Simulation summary

At the transition-state theory on rev-vdW-DF2//r2SCAN+rVV10 (no better than guessing on published processes) level, the initial uptake of bis(ethylcyclopentadienyl)ruthenium after the inhibitor aniline (100 Pa; a layer with a one-molecule gap in each cell wherever it stays) on bare Ru(0001) versus amorphous Al2O3 with 7.2 OH per nm² (precursor at 10 Pa) (remark: this method missed its lab check on sticking probabilities; first steps on ideal surfaces, not a film's selectivity; one patch of a glass that a learned potential made; the slab has a lower form; this approach missed its lab check on selectivity; uptake on Ru(0001) may be too high) shows a log10(R_Ru(0001)/R_Al2O3) for uptake at 150 °C of 18.5, a log10(R_Ru(0001)/R_Al2O3) for uptake at 250 °C of 16.1 and a log10(R_Ru(0001)/R_Al2O3) for uptake at 350 °C of 14.5.